r2SCAN run on Ca2AgO6At (R3), Cl substituting for At (Cl_At), sublattice concentration 1/4 finished: lattice constant a = 5.720 Å, lattice constant c = 14.51 Å, mean distance from the doped site to its 6 nearest neighbours = 1.721 Å, change in volume per atom = -4.384 %
rev-vdW-DF2 run on ordered SnSSe0.5Te0.5 (Pm) finished: formation energy = -0.31 eV/atom
PBEsol run on H8CdCuO4Cl4 (P-1), neutral Cd interstitial, 36-atom cell, from the pure elements finished: formation energy = -1.11 eV
LDA run on 2H-NbSe2 (P63/mmc), I substituting for Se (I_Se), sublattice concentration 1/16 (remark: doubtful: it includes the strain energy of another functional's geometry) finished: substitution energy = -0.43 eV
PBEsol run on Ti5O2(001) surface (C2/c), 5.4 Å thick layer finished: surface energy = 2.19 J/m2
MACE-MPA-0 (machine-learned potential) run on CoNi2Ga3 (P4/mmm), Fe substituting for Co, 1 in 4 finished: substitution energy = 0.34 eV
r2SCAN run on In7GeN6As2 (Pmm2), far pair finished: shortest distance between the two Ge atoms = 5.194 Å
r2SCAN run on WRu2Al(110) surface (P4/mmm), 6.3 Å thick layer finished: mean distance to the nearest neighbour = 2.569 Å, distance between the film's outermost nuclei = 4.646 Å, shortest distance between two atoms = 2.545 Å